At the SevenNet-l3i5 (machine-learned potential) level, K2SrO2 in P-3m1 (remark: doubtful: it relaxed to a cell whose proportions differ from the given one's by over 8%) shows a lowest q = 0 optical phonon frequency ν_opt (minus sign if imaginary) of 81.31 cm⁻¹.

According to EAM (force field), CuAg in Pmmn has a lowest q = 0 optical phonon frequency ν_opt (minus sign if imaginary) of 76.97 cm⁻¹.

According to DFT (r2SCAN), CsRbV2N4 in F-43m has a lowest q = 0 optical phonon frequency ν_opt (minus sign if imaginary) of 60.68 cm⁻¹.

At the WC level, LiRbNa2S2 in P4mm shows a lowest q = 0 optical phonon frequency ν_opt (minus sign if imaginary) of -111.0 cm⁻¹.

At the EAM (force field) level, MoPt2Au2 in P-3m1 (+2% uniaxial deformation along [1-100], cell otherwise fixed) shows a lowest q = 0 optical phonon frequency ν_opt (minus sign if imaginary) of 25.64 cm⁻¹.

According to rVV10, HfWSe2Te2 in P3m1 (on the lattice of VWSe2Te2) has a lowest q = 0 optical phonon frequency ν_opt (minus sign if imaginary) of 23.08 cm⁻¹.

At the DFT (r2SCAN) level, Mg2Zn3Al in R-3m (+0.8% (0001) biaxial strain) shows a lowest q = 0 optical phonon frequency ν_opt (minus sign if imaginary) of 74.16 cm⁻¹.

According to DFT (PBEsol), CuAu-ordered CuAlS2 (at p = 3 GPa) has a lowest q = 0 optical phonon frequency ν_opt (minus sign if imaginary) of 95.32 cm⁻¹, an average lattice thermal conductivity at 300 K of 11.97 W/(m·K), a phonon thermal conductivity κ_ph in the plane normal to c at 300 K of 12.87 W/(m·K), a c-axis κ_lat at 300 K of 10.19 W/(m·K) and a directionally averaged lattice thermal conductivity at 300 K without isotope scattering of 12.09 W/(m·K).

According to DFT (PBEsol), Rb2AlF6 in P-3m1 (constrained to the K2AlF6 lattice) has a lowest q = 0 optical phonon frequency ν_opt (minus sign if imaginary) of 53.83 cm⁻¹.

According to DFT (PBEsol), ordered Ga0.5Al0.5N in Pmmn has a lowest q = 0 optical phonon frequency ν_opt (minus sign if imaginary) of 151.6 cm⁻¹, an average lattice thermal conductivity at 300 K of 17.34 W/(m·K) and a directionally averaged lattice thermal conductivity at 300 K without isotope scattering of 17.43 W/(m·K).

According to DFT (PBEsol), Rb2Li2SiO4 in C2/m has a lowest q = 0 optical phonon frequency ν_opt (minus sign if imaginary) of -221.6 cm⁻¹, a mean high-frequency relative permittivity of 3.491 and a n_∞ (orientational average) of 1.868.

At the DFT (PBEsol) level, Cs2Cd2SSe2 in C2/m (+1% (100) biaxial strain) shows a lowest q = 0 optical phonon frequency ν_opt (minus sign if imaginary) of 25.41 cm⁻¹.

At the DFT (r2SCAN) level, MgO2 in Pa-3 (-4.5% biaxial strain in the (001) plane, other dimensions held) shows a lowest q = 0 optical phonon frequency ν_opt (minus sign if imaginary) of 215.6 cm⁻¹.

According to PET-OMAD-S (machine-learned potential), Cu3Sn in P6_3/mmc (shear strain of +2.25% between the [1-100] and [11-20] directions) has a lowest q = 0 optical phonon frequency ν_opt (minus sign if imaginary) of 90.01 cm⁻¹.

At the DFT (PBEsol) level, CdGa4P4Se in R3m (shear strain of +3.6% between the [1-100] and [11-20] directions) shows a lowest q = 0 optical phonon frequency ν_opt (minus sign if imaginary) of 34.97 cm⁻¹.

According to DFT (PBEsol), TaVMoRu in P4mm (+1.5% (100) biaxial strain) has a lowest q = 0 optical phonon frequency ν_opt (minus sign if imaginary) of 116.3 cm⁻¹.

At the DFT (PBEsol) level, CdHgTe2 in Pmm2 shows a lowest q = 0 optical phonon frequency ν_opt (minus sign if imaginary) of 20.26 cm⁻¹.

According to DFT (r2SCAN), orthorhombic CrB has a lowest q = 0 optical phonon frequency ν_opt (minus sign if imaginary) of 288.8 cm⁻¹.

According to PET-MAD-S 1.6 (machine-learned potential), ordered In2As0.5P0.5Bi in I-4 (under biaxial strain of +1.5% in the (001) plane, other dimensions fixed) has a lowest q = 0 optical phonon frequency ν_opt (minus sign if imaginary) of 38.58 cm⁻¹.

According to DFT (r2SCAN), Ru2Si3 in P6_3/mmc has a lowest q = 0 optical phonon frequency ν_opt (minus sign if imaginary) of 91.05 cm⁻¹.

At the hybrid DFT (HSE06) level, LiScTe2 in P-3m1 shows a lowest q = 0 optical phonon frequency ν_opt (minus sign if imaginary) of 96.76 cm⁻¹.

According to hybrid DFT (HSE06), TiNi4Au in F-43m has a lowest q = 0 optical phonon frequency ν_opt (minus sign if imaginary) of 120.8 cm⁻¹.

According to DFT (PBEsol), Mg3ZnO4 in P4/nmm has a lowest q = 0 optical phonon frequency ν_opt (minus sign if imaginary) of 91.14 cm⁻¹, an average lattice thermal conductivity at 300 K of 17.91 W/(m·K), a phonon thermal conductivity κ_ph in the plane normal to c at 300 K of 19.80 W/(m·K), a c-axis κ_lat at 300 K of 14.15 W/(m·K) and a directionally averaged lattice thermal conductivity at 300 K without isotope scattering of 18.54 W/(m·K).

At the PET-OMat-S (machine-learned potential) level, ordered Rb0.5K0.5CaAs in P4mm shows a lowest q = 0 optical phonon frequency ν_opt (minus sign if imaginary) of 44.70 cm⁻¹.